Calculated properties

V2OS3 [Pm] by r2SCAN+rVV10 -> average volume per atom 15.5 Å³ per atom
CoVWN4 [P3m1] by DFT (r2SCAN) -> net magnetic moment μ 0.00 μB per atom
Ta(BF₄)F₄ [C2/m, monoclinic] by r2SCAN+rVV10 -> formation energy from the elements -3.26 eV/atom
CaMgRh₂O₅ [Pmc2₁, orthorhombic] by DFT (r2SCAN) -> formation energy from the elements -1.91 eV/atom
AsS2 [P21] by r2SCAN+rVV10 -> net magnetic moment μ 0.00 μB per atom
Bi2Ni2S5 [C2/m] by r2SCAN+rVV10 -> mass density 6.52 g/cm^3, decomposition energy (negative if stable) 68 meV per atom, cohesive energy per atom 3.78 eV/atom
TiMoC₂ (101̄4) surface [R3̄m, rhombohedral] by DFT (r2SCAN) -> surface energy 1.43 J m⁻²
Fe2P-type Pd₂Ge by DFT (PBEsol) -> net magnetic moment μ 0.00 μB per atom
Ni₃SnTeO₈ [R3̄m, rhombohedral] by r2SCAN+U -> mass density 5.87 g/cm^3, decomposition energy (negative if stable) 413 meV per atom, total density of states (TDOS) at EF 0.34 per eV per atom
h-MgO [P63/mmc] by DFT (r2SCAN) -> theoretical smallest direct gap 4.09 eV; vs experimental value: MgO (Fm-3m): band gap 8.0 eV (probably optical gap)
CeVO4 [C2/m] by DFT (r2SCAN) -> G 28 GPa, elastic modulus 67 GPa
BaMgTe₂ [I4/mcm, tetragonal] by r2SCAN+rVV10 -> G 23 GPa, elastic modulus 56 GPa
Co₂GaF₇ [P1̄, triclinic] by r2SCAN+U (remark: the magnetic order is undecided) -> maximum on-site magnetic moment 2.64 Bohr magnetons, spontaneous magnetization 0.30 T, energy by which FM order is favored over the best competing order -6 meV per magnetic atom
ScZrFe₃Ru [R3m, rhombohedral] by DFT (PBEsol) -> maximum on-site magnetic moment 1.73 Bohr magnetons, spontaneous magnetization 0.64 T, absolute DOS spin polarization at EF 10 %, energy by which FM order is favored over the best competing order 8 meV per magnetic atom
Hf2TiN4 [P63/mmc] by DFT (r2SCAN) -> mass density 9.24 g/cm^3, cohesive energy per atom 7.01 eV/atom
L12 Ni₃Sn [Pm3̄m, cubic] by DFT (r2SCAN) -> compression modulus 187 GPa
Nb₂VMn₆ (001) surface [P1, triclinic] by DFT (r2SCAN) -> surface energy 2.21 J m⁻²
D019 Mn₃Ga [P6₃/mmc, hexagonal] by DFT (r2SCAN) -> mass density 6.70 g/cm^3, decomposition energy (negative if stable) 19 meV per atom, cohesive energy per atom 3.28 eV/atom, total density of states (TDOS) at EF 0.59 per eV per atom; vs experimental value: Mn3Ga (tetragonal, I4/mmm): density 7184 kg/m³, or 7.184 g/cm³ (300 K, from X-ray cell)
NiAlAsSe [P3̄m1, trigonal] by r2SCAN+rVV10 -> mass density 4.91 g/cm^3, decomposition energy (negative if stable) 136 meV per atom, cohesive energy per atom 4.12 eV/atom, total density of states (TDOS) at EF 0.25 per eV per atom
W₃Mo₃Co₄Be₂C₂ [F4̄3m, cubic] by DFT (r2SCAN) -> formation energy from the elements -0.09 eV/atom
thallium indium diselenide (TlInSe₂) [I4/mcm, tetragonal], (100) facet by r2SCAN+rVV10 -> surface energy 0.34 J m⁻²
MoAgAsS (011) surface [Pmn2₁, orthorhombic] by r2SCAN+rVV10 -> surface energy 1.14 J m⁻²
Cs8HgTl4In6 [R-3], no spin by r2SCAN+rVV10 -> mass density 5.40 g/cm^3, cohesive energy per atom 1.95 eV/atom
ZnAl₂TaS₆ [P1̄, triclinic] by r2SCAN+rVV10 -> mass density 4.16 g/cm^3, decomposition energy (negative if stable) 163 meV per atom, cohesive energy per atom 4.65 eV/atom